Calculated properties

wurtzite Zn0.67Mg0.33O:In with 4.17% cation-site substitution and 2.08% of cation sites vacant for charge compensation, stress-free, one quasi-random Zn29Mg16In2O48 cell; HSE (remark: the same calculation in r2SCAN+rVV10 missed its lab check); optical permittivity perpendicular to c: 3.34; optical permittivity along c: 3.39
ZnO (wurtzite), Ca content 25% of cation sites, (0001) film at +2% biaxial strain, one quasi-random Zn36Ca12O48 cell; DFT-LDA (remark: the same calculation in r2SCAN+rVV10 missed its lab check); optical permittivity perpendicular to c: 4.36; optical permittivity along c: 4.36